Simulation summary

| crystal | case | theory | remark | shortest lattice parameter of the pseudocubic cell [Å] | intermediate pseudo-cubic cell parameter [Å] | long-axis lattice parameter of the pseudocubic cell [Å] |
|---|---|---|---|---|---|---|
| tetragonal P42/nmc HfO$_{2}$ with Sc substituting 3.12% of the cation sites and F substituting 1.56% of the anion sites | fully relaxed Hf$_{31}$ScO$_{63}$F supercell, one special quasi-random structure | r2SCAN meta-GGA | not checked against measurements; the tetragonal cell is distorted, and is tetragonal only on average | 5.067 | 5.090 | 5.209 |
| Dy-doped monoclinic Hf$_{0.5}$Zr$_{0.5}$O$_{2}$ (P21/c) with Dy on 6.25% of cation sites and charge-compensating vacancies on 1.56% of O sites | fully relaxed Hf$_{15}$Zr$_{15}$Dy$_{2}$O$_{63}$ supercell, one special quasi-random structure | HSE06 hybrid DFT | not checked against measurements | 5.172 | 5.197 | 5.336 |
| antipolar o-HfO$_{2}$ (Pbca) | in-plane lattice fixed to the polar phase's (101) plane at +2% biaxial strain, most stable orientation of this phase | DFT-LDA | not checked against measurements | 4.980 | 5.077 | 5.206 |
| Mg-doped antipolar orthorhombic Pbca ZrO$_{2}$ with 3.12% Mg on the cation sites and 1.56% charge-compensating O vacancies on the O sites | epitaxially strained to the (111) plane of the polar phase at -2% biaxial strain, in its own lowest-energy orientation, single Zr$_{31}$MgO$_{63}$ SQS | DFT-LDA | not checked against measurements | 4.961 | 5.010 | 5.166 |
| t-phase (P42/nmc) ZrO$_{2}$ with Y and Ga dopants on 3.12% and 3.12% of the cation sites and compensating vacancies on 1.56% of the O sublattice | fully relaxed Zr$_{30}$YGaO$_{63}$ supercell, one special quasi-random structure | DFT-LDA | not checked against measurements | 5.035 | 5.040 | 5.098 |
| erbium-doped tetragonal ZrO$_{2}$ (space group P42/nmc) with Er on 6.25% of its cation sites and compensating vacancies on 1.56% of its O sites | epitaxially strained to the (111) plane of the polar phase at -2% biaxial strain, in its own lowest-energy orientation, single Zr$_{30}$Er$_{2}$O$_{63}$ SQS | DFT-LDA | not checked against measurements | 5.019 | 5.029 | 5.096 |
| Sc/Nb-codoped HfO$_{2}$ in the antipolar Pbca phase, 6.25 cation% Sc and 6.25 cation% Nb | fully relaxed Hf$_{28}$Sc$_{2}$Nb$_{2}$O$_{64}$ supercell, one special quasi-random structure | r2SCAN meta-GGA | not checked against measurements | 4.994 | 5.054 | 5.219 |
| Ni-doped antipolar orthorhombic Pbca ZrO$_{2}$ with 9.38% Ni on the cation sites and 4.69% charge-compensating O vacancies on the O sites | fully relaxed Zr$_{29}$Ni$_{3}$O$_{61}$ supercell, one special quasi-random structure | DFT (PBEsol) | not checked against measurements | 5.039 | 5.109 | 5.178 |